At the GGA-PBEsol level, the Mg-substituted (112)[1$\bar{1}$0] STGB (Mo site) of C11b MoSi$_{2}$ (1.22 solutes per nm² of boundary) (remark: not checked against measurements) shows a segregation energy from the same sort of site in bulk MoSi2 (negative if bound) (most stable site) of -1.14 eV.